Computed values

I-42m Ag2ZnSnS4(110) on P21/c TaON(111) by r²SCAN+rVV10 with HSE06 band edges -> VBM of Ag₂ZnSnS₄ relative to TaON 1.01 eV, CBM of Ag₂ZnSnS₄ relative to TaON -0.740 eV
Fd-3m ZnGa2O4(111) on P42/mmc PtS(110) by r²SCAN+rVV10 with HSE06 band edges -> VBM of ZnGa₂O₄ relative to PtS -1.72 eV, CBM of ZnGa₂O₄ relative to PtS 1.13 eV
orthorhombic PbBi₂S₄(001) covered by cubic CdTe(110) by r²SCAN+rVV10 with HSE06 band edges -> VBM of CdTe relative to PbBi₂S₄ 0.410 eV, CBM of CdTe relative to PbBi₂S₄ 0.420 eV
P4mm PbTiO3(100) on Fddd Sc2Te3(001) by r²SCAN+rVV10 with HSE06 band edges -> VBM of PbTiO₃ relative to Sc₂Te₃ -2.79 eV, CBM of PbTiO₃ relative to Sc₂Te₃ -0.266 eV
tetragonal SnO₂(100) covered by rhombohedral KNdS₂(101̄1) by r²SCAN+rVV10 with HSE06 band edges (remark: 4f levels left out) -> VBM of KNdS₂ relative to SnO₂ 2.07 eV, CBM of KNdS₂ relative to SnO₂ 2.29 eV
cubic CsBr(110) covered by rhombohedral Tl₂O(0001) by r²SCAN+rVV10 with HSE06 band edges -> VBM of Tl₂O relative to CsBr 1.29 eV, CBM of Tl₂O relative to CsBr -3.31 eV
orthorhombic perovskite BaTiO₃(100) covered by monoclinic ZnAs₂(100) by r²SCAN+rVV10 with HSE06 band edges -> VBM of ZnAs₂ relative to BaTiO₃ 3.10 eV, CBM of ZnAs₂ relative to BaTiO₃ 0.466 eV
anosovite-type Ta₃N₅(001) covered by rhombohedral TlErS₂(0001) by r²SCAN+rVV10 with HSE06 band edges (remark: 4f levels left out) -> VBM of TlErS₂ relative to Ta₃N₅ 1.29 eV, CBM of TlErS₂ relative to Ta₃N₅ 0.869 eV
C2/m Ga2O3(100) on Pnma CaSc2O4(100) by r²SCAN+rVV10 with HSE06 band edges -> VBM of Ga₂O₃ relative to CaSc₂O₄ -1.06 eV, CBM of Ga₂O₃ relative to CaSc₂O₄ -2.08 eV
anosovite-type Ta₃N₅(110) covered by olivine-type BeAl₂O₄(101) by r²SCAN+rVV10 with HSE06 band edges -> VBM of BeAl₂O₄ relative to Ta₃N₅ -1.71 eV, CBM of BeAl₂O₄ relative to Ta₃N₅ 4.46 eV
F-43m BeTe(110) on Pmc21 AlGaN2(100) [wurtzite (11-20)] by r²SCAN+rVV10 with HSE06 band edges -> VBM of BeTe relative to AlGaN₂ 1.73 eV, CBM of BeTe relative to AlGaN₂ -0.279 eV
cubic CaS(100) covered by perovskite KTaO₃(100) by r²SCAN+rVV10 with HSE06 band edges -> VBM of KTaO₃ relative to CaS -2.07 eV, CBM of KTaO₃ relative to CaS -2.04 eV
F-43m GaAs(110) on I4/mmm Dy2O2Te(103) by r²SCAN+rVV10 with HSE06 band edges (remark: 4f levels left out) -> VBM of GaAs relative to Dy₂O₂Te 0.218 eV, CBM of GaAs relative to Dy₂O₂Te -0.143 eV
Fd-3m MgSc2S4(100) on I-4 ZnGa2S4(100) by r²SCAN+rVV10 with HSE06 band edges -> VBM of MgSc₂S₄ relative to ZnGa₂S₄ 0.191 eV, CBM of MgSc₂S₄ relative to ZnGa₂S₄ -0.773 eV
orthorhombic Zn₂SnO₄(100) [spinel (110)] covered by tetragonal CdZnTe₂(100) [zincblende (110)] by r²SCAN+rVV10 with HSE06 band edges -> VBM of CdZnTe₂ relative to Zn₂SnO₄ 2.22 eV, CBM of CdZnTe₂ relative to Zn₂SnO₄ 0.932 eV
cubic Si(100) covered by cubic RuSe₂(100) by r²SCAN+rVV10 with HSE06 band edges -> VBM of RuSe₂ relative to Si -1.02 eV, CBM of RuSe₂ relative to Si -0.914 eV
rhombohedral Ca₂PI(101̄4) covered by cubic PbSe(100) by r²SCAN+rVV10 with HSE06 band edges -> VBM of PbSe relative to Ca₂PI 0.515 eV, CBM of PbSe relative to Ca₂PI -1.50 eV
I-43m Li3NbO4(100) on Fm-3m NaBr(100) by r²SCAN+rVV10 with HSE06 band edges -> VBM of Li₃NbO₄ relative to NaBr -1.08 eV, CBM of Li₃NbO₄ relative to NaBr -0.935 eV
cubic CuBr(100) covered by cubic RuS₂(100) by r²SCAN+rVV10 with HSE06 band edges -> VBM of RuS₂ relative to CuBr 0.116 eV, CBM of RuS₂ relative to CuBr -0.322 eV
hexagonal MoTe₂(0001) covered by cubic InP(100) by r²SCAN+rVV10 with HSE06 band edges -> VBM of InP relative to MoTe₂ 0.228 eV, CBM of InP relative to MoTe₂ 0.401 eV
hexagonal MoTe₂(0001) covered by rhombohedral RbDyS₂(0001) by r²SCAN+rVV10 with HSE06 band edges (remark: 4f levels left out) -> VBM of RbDyS₂ relative to MoTe₂ 0.724 eV, CBM of RbDyS₂ relative to MoTe₂ 2.66 eV
Pnma Cs2S(001) on Pm-3m SrTiO3(100) by r²SCAN+rVV10 with HSE06 band edges -> VBM of Cs₂S relative to SrTiO₃ 2.13 eV, CBM of Cs₂S relative to SrTiO₃ 2.01 eV
Pnma SrH2(011) on Fm-3m SrS(100) by r²SCAN+rVV10 with HSE06 band edges -> VBM of SrH₂ relative to SrS -0.370 eV, CBM of SrH₂ relative to SrS 0.424 eV
tetragonal GeO₂(100) covered by cubic GaN(100) by r²SCAN+rVV10 with HSE06 band edges -> VBM of GaN relative to GeO₂ 1.22 eV, CBM of GaN relative to GeO₂ 0.477 eV
hexagonal BeO(112̄0) covered by cubic CsPbF₃(110) by r²SCAN+rVV10 with HSE06 band edges -> VBM of CsPbF₃ relative to BeO 2.19 eV, CBM of CsPbF₃ relative to BeO -4.65 eV
triclinic Te₃SeO₈(001) covered by monoclinic BiVO₄(110) by r²SCAN+rVV10 with HSE06 band edges -> VBM of BiVO₄ relative to Te₃SeO₈ 0.468 eV, CBM of BiVO₄ relative to Te₃SeO₈ -0.310 eV
orthorhombic perovskite YScO₃(100) covered by orthorhombic CaBr₂(010) by r²SCAN+rVV10 with HSE06 band edges -> VBM of CaBr₂ relative to YScO₃ 0.403 eV, CBM of CaBr₂ relative to YScO₃ -0.0152 eV
cubic ZnS(110) covered by cubic CdF₂(110) by r²SCAN+rVV10 with HSE06 band edges -> VBM of CdF₂ relative to ZnS -3.19 eV, CBM of CdF₂ relative to ZnS -1.37 eV
tetragonal K₂HgO₂(001) covered by orthorhombic Sb₂S₃(100) by r²SCAN+rVV10 with HSE06 band edges -> VBM of Sb₂S₃ relative to K₂HgO₂ -1.00 eV, CBM of Sb₂S₃ relative to K₂HgO₂ -2.51 eV
cubic CaO(100) covered by cubic CsPbF₃(100) by r²SCAN+rVV10 with HSE06 band edges -> VBM of CsPbF₃ relative to CaO 1.15 eV, CBM of CsPbF₃ relative to CaO -1.40 eV
chalcopyrite AgInTe₂(001) covered by anti-Ruddlesden-Popper Na₄OI₂(001) by r²SCAN+rVV10 with HSE06 band edges -> VBM of Na₄OI₂ relative to AgInTe₂ 0.156 eV, CBM of Na₄OI₂ relative to AgInTe₂ 3.08 eV
tetragonal CaMoO₄(001) covered by polar orthorhombic ZrO₂(100) by r²SCAN+rVV10 with HSE06 band edges -> VBM of ZrO₂ relative to CaMoO₄ 0.573 eV, CBM of ZrO₂ relative to CaMoO₄ 1.25 eV